First-principles data

When Na on Ga's site in GaAl3P4 (P-43m) (an ordered alloy) is calculated with HSE06 hybrid DFT (remark: not converged with the cell's size), the charge-state transition level (+1/0) referenced to the VBM is 0.13 eV and the charge-state transition level (+1/0) under the CBM is 2.17 eV.
We ran G₀W₀@r2SCAN + r2SCAN+rVV10 relaxation energies on a C-on-Te substitution in rhombohedral Bi3SbTe6 (R-3m) (ordered alloy, 3-fold Bi-coordinated 6c site, mean host bond length 3.07 Å) (remark: a lower state may be missing; spin-orbit coupling matters here, and is left out; not converged with the cell's size; not checked against measurements) and found that its charge-state transition level (-1/-2) referenced to the VBM is 0.24 eV.
When an O-on-N substitution complexed with a Ca-on-Al substitution in AlN (charge-state-specific ground-state geometry) is calculated with DD-r2SCAN (remark: not checked against measurements), the charge-state transition level (+1/0) referenced to the VBM is 1.06 eV, the d(ET − EV)/dp, +1/0 level is -1 meV/GPa and the linear pressure coefficient of E_CBM − ε(+1/0) is 44 meV/GPa.
When an Ir-on-Zn substitution in orthorhombic ordered Mg0.5Zn0.5O (Pmc21) (atomically ordered alloy) is calculated with HSE06 hybrid DFT (remark: spin-orbit coupling matters here, and is left out; less sure for a partly filled d or f shell; the host's gap may be too narrow), the charge-state transition level (+3/+2) referenced to the VBM is 0.69 eV, the charge-state transition level (+3/+2) under the CBM is 3.18 eV, the charge-state transition level (+2/+1) referenced to the VBM is 1.70 eV, the charge-state transition level (+2/+1) under the CBM is 2.16 eV, the charge-state transition level (+1/0) referenced to the VBM is 2.90 eV and the charge-state transition level (+1/0) under the CBM is 0.96 eV.
We ran r2SCAN with HSE06 band edges on an Al interstitial defect in cubic ordered Mg0.125Zn0.875Se (F-43m) (atomically ordered alloy) (remark: a lower state may be missing; the guest may have taken a host atom's site; an unsure finite-size correction; the host's gap may be too narrow) and found that its charge-state transition level (+3/+1) referenced to the VBM is 1.59 eV and its charge-state transition level (+3/+1) under the CBM is 0.90 eV.
When a F-on-O substitution in ordered Hf0.5Zr0.5O2 (Pc) (O site, 1 Hf + 2 Zr neighbours at a mean 2.11 Å, net moment 0 μB at charge +1 and 1 μB at charge 0, metastable form at charge +1) is calculated with DD-r2SCAN, the charge-state transition level (+1/0) referenced to the VBM is 5.64 eV and the charge-state transition level (+1/0) under the CBM is 0.69 eV.
When a Mn interstitial defect in cubic BP is calculated with r2SCAN with HSE06 band edges (remark: a lower state may be missing; less sure for a partly filled d or f shell; a charge may not be stable), the charge-state transition level (+2/+1) referenced to the VBM is 0.16 eV and the charge-state transition level (+2/+1) under the CBM is 1.80 eV.
We ran r2SCAN with HSE06 band edges on interstitial N in PbZrO3 (Pbam) (remark: a lower state may be missing; the host's gap is unsure; the guest may have taken a host atom's site) and found that its charge-state transition level (-1/-3) referenced to the VBM is 2.41 eV and its charge-state transition level (-1/-3) under the CBM is 1.45 eV.
We ran DD-r2SCAN on Be on Ga's site next to interstitial F in wurtzite GaN (P63mc) (in its lowest form at each charge) (remark: the pair may not be bound; not checked against measurements) and found that its charge-state transition level (-1/-2) referenced to the VBM is 2.49 eV, its d(ET − EV)/dp, -1/-2 level is 8 meV/GPa and its linear pressure coefficient of E_CBM − ε(-1/-2) is 30 meV/GPa.
When Mo on Sn's site in rutile SnO2 (P42/mnm) (net spin 1 μB at charge +1 and 2 μB at charge 0) is calculated with HISS (remark: this method missed its lab check), the charge-state transition level (+1/0) referenced to the VBM is 2.96 eV and the charge-state transition level (+1/0) under the CBM is 1.09 eV.
We ran DD-r2SCAN on Ga on As's site next to Te on As's site in zinc-blende GaAs (F-43m) (in its lowest form at each charge) (remark: the spin is unsure) and found that its charge-state transition level (+1/0) referenced to the VBM is 0.17 eV, its d(ET − EV)/dp, +1/0 level is -20 meV/GPa and its linear pressure coefficient of E_CBM − ε(+1/0) is 134 meV/GPa.
We ran r2SCAN with HSE06 band edges on Sn on Se's site in Zn4SeS3 (P-43m) (an ordered alloy) (remark: the host's gap may be too narrow) and found that its charge-state transition level (+1/0) referenced to the VBM is 1.43 eV, its charge-state transition level (+1/0) under the CBM is 1.60 eV, its charge-state transition level (0/-1) referenced to the VBM is 2.06 eV, its charge-state transition level (0/-1) under the CBM is 0.97 eV, its charge-state transition level (-1/-2) referenced to the VBM is 2.72 eV and its charge-state transition level (-1/-2) under the CBM is 0.31 eV.